Calculated properties

| Formula | Case | Method | Remark | Result |
|---|---|---|---|---|
| α-cristobalite SiO2(101) with a single-silanol density of 4.9 nm⁻² | band of the Si-O stretch of OH bonded to Si (3 modes per cell) at the reacting site after the step O-HfCl3* + MeNH2 → O-HfCl2(NHMe)* + HCl (earlier: HfCl4 binds at O-H and loses Cl as HCl), simulation cell of 1.6 nm² | DFT-PBEsol | not checked against measurements; another conformer than in r2SCAN+rVV10; the product may have lower forms | infrared intensity (per cell, field normal to the surface) 75 km/mol |
| Si2H6* + I* → SiH3SiH2* + HI* step on Si-terminated MoSi2(112) (tetragonal phase) at 5.6 nm⁻² I precoverage | A = 1.24 nm² | harmonic transition-state theory on optB88-vdW//rev-vdW-DF2 | the same calculation in rev-vdW-DF2 missed its lab check on clean surfaces' barriers; the surface itself rearranges; the layer rearranges into a higher form than its reference, and a lower one may exist; the search may have missed a lower arrangement of the layer | log10 of the forward rate constant in s⁻¹ (200 °C, per site at unit coverages) -3.1; log10 of the forward rate constant in s⁻¹ (300 °C, per site at unit coverages) -0.5; log10 of the forward rate constant in s⁻¹ (400 °C, per site at unit coverages) 1.4; log10 of the backward rate constant in s⁻¹ (300 °C, per site at unit coverages) 4.0 |